First-principles data

Task: estimate the rigid-ion Morse (force field) result for Ba3ZrTi2O9 (Pmm2, orthorhombic) (+3.6% (001) biaxial strain, out-of-plane dimension fixed) (remark: doubtful).
Answer: energy relative to the unstrained cell 38.11 meV/atom and mean in-plane stress, positive in tension 11.31 GPa

Q: What does MACE-MPA-0 (machine-learned potential) give for ordered Hf0.25Zr0.25Ti0.5O2 (Pm, monoclinic) (under +3% shear between [001] and [010])?
A: The energy relative to the unstrained cell is 2.273 meV/atom and the shear stress is 1.255 GPa.

Task: estimate the PET-OMAD-S+D3(BJ) (machine-learned potential) result for WMoSe4 (P-6m2) (-1.2% biaxial strain in the (0001) plane).
Answer: energy relative to the unstrained cell 4.242 meV/atom and mean in-plane stress, positive in tension -3.080 GPa

Task: estimate the PET-OMAD-S (machine-learned potential) result for a nanosheet of zinc tungstate (ZnWO4) (biaxial in-plane strain ε = +2%).
Answer: energy relative to the unstrained cell 7.517 meV/atom and mean in-plane stress, positive in tension 3.091 N/m